{"compound": "Hf3TiRu2", "space_group": "Amm2", "method": "PBEsol", "mean atomic volume [Å³ per atom]": 17}
{"compound": "Sr3In2As4", "space_group": "C2/m", "method": "PBEsol", "mean atomic volume [Å³ per atom]": 29}
{"compound": "yttrium nickel telluride Y2Ni2Te", "space_group": "P-6m2", "method": "SevenNet-0 (machine-learned potential)", "mean atomic volume [Å³ per atom]": 22}
{"compound": "intermetallic Pd2AgAuZn", "space_group": "Cmcm", "method": "r2SCAN", "mean atomic volume [Å³ per atom]": 15}
{"compound": "intermetallic Mg2Hf2ZnCd3", "space_group": "Fmmm", "method": "PET-OMat-S (machine-learned potential)", "mean atomic volume [Å³ per atom]": 20}
{"compound": "intermetallic Pd2Au2Ag3", "space_group": "C2/m", "method": "r2SCAN+SOC", "mean atomic volume [Å³ per atom]": 17}
{"compound": "ordered Hf0.6Ti0.4C", "space_group": "Immm", "method": "PBEsol", "mean atomic volume [Å³ per atom]": 11}
{"compound": "intermetallic AuAg4", "space_group": "I4/mmm", "method": "r2SCAN", "mean atomic volume [Å³ per atom]": 17}
{"compound": "ordered Hg0.75Zn0.25Se", "space_group": "I-42m", "method": "PBEsol", "mean atomic volume [Å³ per atom]": 27}
{"compound": "intermetallic PtPd4AgAu3", "space_group": "Imm2", "method": "EAM (force field)", "mean atomic volume [Å³ per atom]": 16}
{"compound": "francium zinc iodide FrZnI3", "space_group": "Cmc2_1", "method": "r2SCAN", "mean atomic volume [Å³ per atom]": 45}
{"compound": "Cs2TaBr4I2", "space_group": "I4/mmm", "method": "vdW-DF2", "mean atomic volume [Å³ per atom]": 40}